DFT results

At the DFT (r2SCAN) level, glassy Hf₀.₆₈Lu₀.₃₂Ox (remark: a learned potential made the glass) shows a static dielectric constant ε0 of 17.8. According to r2SCAN with HSE06's shift, amorphous Ta77Pb23 oxide (remark: a learned potential made the glass) has a computed Tauc optical gap of 4.34 eV and an optical constant n at 633 nm of 2.137. At the r2SCAN+rVV10 level, glassy Al₀.₃₅K₀.₂₄B₀.₂₃Si₀.₁₈Ox (remark: a learned potential made the glass) shows an average nearest-neighbor bond length of 2.102 Å and an E_form of -2.85 eV/atom. At the r2SCAN+rVV10 level, amorphous Al54Hf46 oxynitride with 31% N (remark: a learned potential made the glass) shows a density of 6.672 g/cc, a Young's modulus of 163 GPa, an average cation CN of 5.06, an average nearest-neighbor bond length of 1.987 Å and an E_form of -2.80 eV/atom. At the r2SCAN with HSE06's shift level, glassy hafnium barium oxynitride (Hf₀.₆₃Ba₀.₃₇O₀.₇₉₈N₀.₅₅₅) (remark: a learned potential made the glass) shows a computed Tauc optical gap of 3.28 eV and an optical constant n at 633 nm of 2.207. At the r2SCAN+rVV10 level, glassy In₀.₆₆Ga₀.₁₉Mg₀.₀₈Zn₀.₀₇Ox (remark: a learned potential made the glass) shows a density of 6.343 g/cc, a Young's modulus of 106 GPa, an average cation CN of 5.33, an average nearest-neighbor bond length of 2.096 Å and an E_form of -1.88 eV/atom. According to r2SCAN with HSE06's shift, amorphous Ga7Ge5Te88 (remark: a learned potential made the glass) has an optical constant n at 1550 nm of 4.616. According to DFT (r2SCAN), amorphous Al72Y28 oxide (remark: a learned potential made the glass) has a static dielectric constant ε0 of 10.8.